Computed values

r²SCAN ΔSCF on r²SCAN+rVV10 geometries predicts that a C atom (in C11H13Hf; bonded to H, 2 C and Hf; one of 10 alike) of reacted HfCp2Me2 (split into C11H13Hf (on O) and CH3 (on Si)) on dried amorphous SiO2, with strained, exposed Si and 1.4 free OH per nm² (coverage 0.69 per nm²) (remark: its lab check passed, but had no case like this; one small patch, and a learned potential made the glass; the surface is metastable, as it has a lower form; other products may be lower) has a BE(C 1s) relative to E_vac of the surface prior to adsorption (single-line experimental calibration) of 290.23 eV.